Simulation summary

LiCuAl₄ (113) surface (space group P4/mmm, #123) by r2SCAN => E_surf 1.09 J/m^2
Ac₂InGe₂ (100) surface (space group P4/mbm, #127) by PBEsol => E_surf 0.90 J/m^2
SiAsH (0001) surface (space group R3m, #160) by r²SCAN+rVV10 => E_surf 0.12 J/m^2
Li₂In₃Ge₃ (010) surface (space group Imm2, #44) by r2SCAN => E_surf 0.72 J/m^2